1. non-crystalline InGaZnO4 formed by cooling at 3 kelvin per picosecond, Zn atom (bonded to 4 O; 3.35 Å from the defect) at an O vacancy holding one H (charge +1; as H on metal; the missing O was bonded to 2 In and 1 Zn; nearest metals Zn at 2.1 Å, In at 2.1 Å, In at 2.1 Å, Ga at 3.0 Å and Zn at 3.5 Å): HSE06 on r2SCAN geometries (remark: such values missed their lab check; a learned potential made the glass) quadrupole coupling C_Q of ⁶⁷Zn -24.0 MHz